Simulation summary

compound, space group, theory, result
TlCdAsTe3, P21/m, r²SCAN+rVV10, As 4s PDOS per atom integrated over occupied states 1.9; occupied As 4s band centre relative to the VBM -10.34 eV; As 4p PDOS per atom integrated over occupied states 3.0; occupied As 4p band centre relative to the VBM -3.68 eV; Te 5s PDOS per atom integrated over occupied states 1.8; occupied Te 5s band centre relative to the VBM -10.62 eV
Rb₂HfTeO₆, Fm3̄m, r²SCAN, Rb 4p PDOS per atom integrated over occupied states 5.9; occupied Rb 4p band centre relative to the VBM -8.07 eV; Hf 5d PDOS per atom integrated over occupied states 1.8; occupied Hf 5d band centre relative to the VBM -3.26 eV; Te 5s PDOS per atom integrated over occupied states 0.7; occupied Te 5s band centre relative to the VBM -9.58 eV
Sc2AuZn2, Cm, r²SCAN, Sc 3d PDOS per atom integrated over occupied states 2.0; band center ε_3d − E_F of occupied Sc states -1.81 eV; Au 5d PDOS per atom integrated over occupied states 9.6; band center ε_5d − E_F of occupied Au states -5.40 eV; Zn 3d PDOS per atom integrated over occupied states 10; band center ε_3d − E_F of occupied Zn states -7.47 eV
LaPt₃Sn, P4mm, r²SCAN, La 5d PDOS per atom integrated over occupied states 2.1; band center ε_5d − E_F of occupied La states -3.25 eV; La 4f PDOS per atom integrated over occupied states 0.2; band center ε_4f − E_F of occupied La states -2.58 eV; Pt 5d PDOS per atom integrated over occupied states 9.0; band center ε_5d − E_F of occupied Pt states -3.40 eV
ordered Ta₂.₅Nb₂.₅W, C2/m, r²SCAN, Ta 5d PDOS per atom integrated over occupied states 3.9; band center ε_5d − E_F of occupied Ta states -1.81 eV; Nb 4d PDOS per atom integrated over occupied states 4.3; band center ε_4d − E_F of occupied Nb states -1.78 eV; W 5d PDOS per atom integrated over occupied states 5.0; band center ε_5d − E_F of occupied W states -1.90 eV
CaSb, P-62m, r²SCAN+rVV10, Sb 5s PDOS per atom integrated over occupied states 1.8; band center ε_5s − E_F of occupied Sb states -8.95 eV; Sb 5p PDOS per atom integrated over occupied states 4.4; band center ε_5p − E_F of occupied Sb states -2.04 eV
Fe₄CoGa₂, R3̄m, r²SCAN, Ga 4p PDOS per atom integrated over occupied states 2.7; band center ε_4p − E_F of occupied Ga states -4.03 eV
BaCu₂Se₂, P3̄m1, r²SCAN, Ba 5p PDOS per atom integrated over occupied states 6.0; occupied Ba 5p band centre relative to the VBM -13.53 eV; Cu 3d PDOS per atom integrated over occupied states 9.8; occupied Cu 3d band centre relative to the VBM -2.01 eV; Se 4p PDOS per atom integrated over occupied states 5.2; occupied Se 4p band centre relative to the VBM -3.63 eV